Simulation summary

crystal & case & functional & remark & result \\
\hline
the reaction CCCHCHCHCHCHO* → CHCHCHCHCHCC* + O* on Cu(111) & - & rev-vdW-DF2 & not checked against measurements & reaction energy (each species adsorbed separately) 0.89 eV \\
atomic H adsorbed on Ru(0001) precovered with 10.1 H per nm² & 1.59 nm² cell & RPBE//rev-vdW-DF2 & the same calculation in rev-vdW-DF2 missed its lab check on clean surfaces; the search may have missed a lower arrangement of the layer; the clean surface's cell may differ in width & change in adsorption energy from the clean surface (positive if weaker) 0.09 eV \\
electron-attachment-induced O$_{2}$CH loss from gas-phase In(O$_{2}$CH)$_{3}$ giving In(O$_{2}$CH)$_{2}$⁻ & - & B2GP-PLYP-D3(BJ)//ωB97X-D3(BJ) & not checked against measurements & thermochemical threshold energy at 0 K 1.37 eV \\
the reaction AlH(CH3)2I* + TaI4* → Ta(CH3)I4* + AlH(CH3)I* on Al-terminated Al3Ta(110) & - & r2SCAN+rVV10//rev-vdW-DF2 & the same calculation in rev-vdW-DF2 missed its lab check; a lower path, on which other bonds change too, may exist; no saddle, as the path falls straight to the products & energy of the proposed path's top above the separately adsorbed reactants 1.51 eV \\